DFT results

Task: estimate the r²SCAN result for chlorine substituting for oxygen next to carbon substituting for aluminum in alpha-aluminum(III) oxide (charge +2, atom: Cl with 3 Al at 2.15 to 2.28 Å, 1 C at 2.60 Å and 6 O at 2.62 to 2.72 Å, part of the defect).
Answer: Bader charge of Cl (ground state) -0.84 e